First-principles data

[PET-OMAD-S (machine-learned potential)] RhCsKRbH6 (P3m1, trigonal): incompressibility = 11 GPa
[WC] B2NP (P3m1, trigonal): incompressibility = 219 GPa
[PBEsol] Hf3Sr2S8 (C2/m, monoclinic): incompressibility = 55 GPa
[MACE-MPA-0 (machine-learned potential)] K2MgSiS4 (I-42m): incompressibility = 26 GPa
[HSE06] La2O (P6_3mc, hexagonal): incompressibility = 52 GPa
[PBEsol] ZnSrAsF (P4/nmm, tetragonal): incompressibility = 60 GPa
[PET-OMat-S (machine-learned potential)] Y2K2Se3S (Cm, monoclinic): incompressibility = 36 GPa
[HSE06] Ba4MgCd (P4/mmm): incompressibility = 13 GPa
[PBEsol] Cd2MgSeTe2 (Imm2): incompressibility = 43 GPa
[PBEsol] WNi3TiHf (R3m, rhombohedral): incompressibility = 203 GPa
[MACE-MPA-0 (machine-learned potential)] Ti3MoN4 (Pmmm, orthorhombic): incompressibility = 287 GPa
[PBEsol] Zr3CN (R-3, rhombohedral): incompressibility = 198 GPa
[PET-OMat-S (machine-learned potential)] Zn2InNO2 (Cmc21): incompressibility = 120 GPa
[PET-OMat-S (machine-learned potential)] Rb3KSe2 (P-4m2): incompressibility = 14 GPa
[HSE06] BaMg2AgZn (I4mm): incompressibility = 33 GPa
[PBEsol] NbZrCO (P4/mmm, tetragonal): incompressibility = 269 GPa
[PET-OMAD-S (machine-learned potential)] GaKSe2 (C2/c, monoclinic): incompressibility = 16 GPa
[BLYP+D4] Mg2Be2STe3 (Pmm2, orthorhombic): incompressibility = 53 GPa
[EAM (force field)] PdPtFe2 (Cmmm, orthorhombic): incompressibility = 194 GPa
[CAM-B3LYP] SrGaAlS4 (P4/nbm): incompressibility = 37 GPa
[GFN1-xTB (tight binding)] Sn2GeSi (C2, monoclinic): incompressibility = 68 GPa
[PET-OMat-S (machine-learned potential)] Ni3PtCa2 (R-3m, rhombohedral): incompressibility = 102 GPa
[PBEsol] AgZn2AlSe4 (I-42m): incompressibility = 64 GPa
[HSE12s] Cu5Rh (Cmmm, orthorhombic): incompressibility = 138 GPa